Calculated properties

crystal & theory & remark & activation barrier from the adsorbed reactant [eV] \\
\hline
*CH$_{2}$CCHC → *CH$_{2}$CCC + *H on the Ni/Si-terminated NiSi(111) facet & RPBE//rev-vdW-DF2 & - & 1.64 \\
dissociation of adsorbed SiF$_{2}$I into adsorbed SiFI and an adsorbed F atom on Si-terminated IrSi(011) (axes b < a < c) & rev-vdW-DF2 & this method missed its lab check & 0.42 \\